Calculated properties

r²SCAN run on CaHfWO6 (space group P-31c, trigonal) finished: incompressibility = 111 GPa
r²SCAN run on Rh3CuAl2 (space group P4/mmm, tetragonal) finished: incompressibility = 212 GPa
r2SCAN+U run on MgVF6 (space group P-1, triclinic) finished: incompressibility = 22 GPa
r²SCAN run on Ti3AlN (space group Cmcm) finished: incompressibility = 156 GPa